DFT results

hexagonal Os in P6_3/mmc, freestanding (11-20) thin film (t = 0.41 nm), 3 atomic layers, 300 K, current along [1-100]
functional: RPBE on rescaled r2SCAN geometries
remark: not checked against measurements; functionals differ widely on its moments
ballistic conductance divided by width (Gb/W): 5.36 G₀/nm
ballistic Landauer conductance per cross-sectional area G/A: 1.00 ×10¹⁵ S/m²
ballistic G/A as a fraction of the bulk value: 0.896
σ/σ_bulk (same constant τ): 0.386

cubic Mo in Im-3m, freestanding (110) thin film (t = 0.22 nm), 1 atomic layer, 300 K, current along [001]
functional: RPBE on rescaled r2SCAN geometries
remark: not checked against measurements; the relaxation wasn't fully converged; functionals differ widely on its moments
ballistic conductance divided by width (Gb/W): 10.9 G₀/nm
ballistic Landauer conductance per cross-sectional area G/A: 3.77 ×10¹⁵ S/m²
ballistic G/A as a fraction of the bulk value: 3.02
σ/σ_bulk (same constant τ): 2.44